Calculated properties

1. PdSi3P4 (I-42m): PBEsol volume 18.2 Å^3/atom
2. SrCu2O3 (Pmmn): BLYP volume 14.5 Å^3/atom
3. Cu4Pt3Ta3 (P3m1, No. 156): EAM (force field) (remark: without LO-TO splitting) maximum zone-center phonon frequency (no LO-TO splitting) 244 1/cm
4. Ca2NCl (calcium nitride chloride) (R-3m, No. 166), under +3% shear between [1-100] and [11-20]: PBEsol min. optical phonon freq. at Γ (imag. as negative) 125.7 1/cm, mean high-frequency relative permittivity 4.746, long-wavelength index of refraction (isotropic average) 2.179
5. Mg4S4SeZn (P1, No. 1): r²SCAN formation energy per atom -1.48 eV atom⁻¹
6. Ag2AuIn2 (I4mm, No. 107): r²SCAN mass density 10.66 g/cc, ⟨dNN⟩ 2.825 angstrom, cell length a 3.686 angstrom, unit-cell edge length c 14.72 angstrom, mean distance d_avg of the 9 nearest atoms from the Ag site 2.941 angstrom
7. Ni3Pt3Zn2 (Pmmm, No. 47): PBEsol+DMFT maximum long-time d-shell magnetic moment in the paramagnetic phase 0.367 μ_B, largest instantaneous d-shell magnetic moment 1.027 μ_B, quasiparticle mass enhancement 1/Z 1.985
8. In3Ga3N5As (P3m1): MS2 calculated bandgap 0.00 eV